Simulation summary

We ran r2SCAN with HSE06 band edges on the point defect Cl(O) in Ta2Ca4O9 (space group P2_1/c, #14) (site 4e at 0.17 0.17 0.55) (remark: further charges may be stable) and found that its zero phonon line (hole capture at charge 0) is 4.81 eV, its relaxation energy (hole capture at charge 0) is 0.99 eV, its mean phonon energy (hole capture at charge 0) is 76 meV, its lower bound on the Huang Rhys factor (hole capture at charge 0) is 13.1, its classical barrier to nonradiative capture (hole capture at charge 0) is 3.67 eV and its emission peak if radiative (hole capture at charge 0) is 3.82 eV.
When the point defect Sb(Ge) in BeAg2GeSe4 (space group I-4, #82) is calculated with r2SCAN with HSE06 band edges, the zero phonon line (hole capture at charge 0) is 0.93 eV, the relaxation energy (hole capture at charge 0) is 0.28 eV, the mean phonon energy (hole capture at charge 0) is 23 meV, the lower bound on the Huang Rhys factor (hole capture at charge 0) is 12.2, the classical barrier to nonradiative capture (hole capture at charge 0) is 0.37 eV and the emission peak if radiative (hole capture at charge 0) is 0.65 eV.